Sc4GeS2 (P21/m) | HSEsol | DOS within ~0.4 eV of E_F 0.464 states/eV per atom
Co5 Cu2 Ni1 (Pmm2), neutral cobalt monovacancy (V(Co)) (next to 8 Co and 4 Cu), supercell size: 32 atoms | r²SCAN+rVV10 | DOS within ~0.4 eV of E_F 0.829 states/eV per atom | spin polarisation near the Fermi level -66.46 % | total spin moment m_s of the cell 37.84 Bohr magnetons | largest atomic spin magnetic moment 1.974 Bohr magnetons
Ni1 Sc1 Zn4 (Pmma) | optB88-vdW | DOS within ~0.4 eV of E_F 0.501 states/eV per atom
Hf1 O1 Zr1 (P2/m) | r²SCAN+rVV10 | DOS within ~0.4 eV of E_F 0.384 states/eV per atom | alloy formation enthalpy from the Pnnm parent compounds Zr2O and Hf2O 4.170 meV atom⁻¹
C1 Ga1 V3 (Cmcm), boron substitutional on carbon (B(C)), 1/6 substitution | r²SCAN+SOC | DOS within ~0.4 eV of E_F 0.640 states/eV per atom
Co5 Ir3 Ti4 (Pm) | PBEsol | DOS within ~0.4 eV of E_F 0.952 states/eV per atom
MgZrGa2 (P4/mmm), Si substituting for Ga, 1 in 16 | r2SCAN | DOS within ~0.4 eV of E_F 0.317 states/eV per atom
Ba1 Bi2 Pd4 (P42/mnm), indium substitutional on bismuth (In(Bi)), 1/8 substitution | r2SCAN | DOS within ~0.4 eV of E_F 0.528 states/eV per atom
Ag4 Au4 Sn1 (Imm2) | HSE12s | DOS within ~0.4 eV of E_F 0.229 states/eV per atom | alloy formation enthalpy from the I4/mmm parent compounds Au8Sn and Ag8Sn -45.21 meV atom⁻¹
Pt1 Se3 Te1 Ti1 (P3m1) | r²SCAN-L | DOS within ~0.4 eV of E_F 0.454 states/eV per atom
Ta2TiVFe2 (C2/m) | AM05 | DOS within ~0.4 eV of E_F 1.108 states/eV per atom
Ca1 In6 Sn1 (P4/mmm), magnesium substitutional on indium (Mg(In)) (site 1 of 2), 1/24 substitution | HSE06 (remark: doubtful) | DOS within ~0.4 eV of E_F 0.378 states/eV per atom
SrFeSn3 (Fmm2) | r2SCAN | DOS within ~0.4 eV of E_F 0.541 states/eV per atom | spin polarisation near the Fermi level -38.14 % | largest atomic spin magnetic moment 2.061 Bohr magnetons
B1 Ca1 Pt3 (Pm), neutral native boron interstitial (B(i)), supercell size: 30 atoms | r2SCAN | DOS within ~0.4 eV of E_F 0.241 states/eV per atom
CsCl-type YZn | r2SCAN | DOS within ~0.4 eV of E_F 0.784 states/eV per atom
BaMgZnGa2 (I-4m2), Al substituting for Ga, 25% Al | r²SCAN+D3(BJ) | DOS within ~0.4 eV of E_F 0.462 states/eV per atom